monoclinic C6H6INO in P2_1 by rVV10 => ρ 2.298 g/cc, mean distance to the closest neighbouring atom 1.204 Å, unit cell dimension b 9.007 Å, lattice parameter c 9.221 Å, interaxial angle β in the conventional cell 90.00 °, average distance from the I site to its first coordination shell 2.124 Å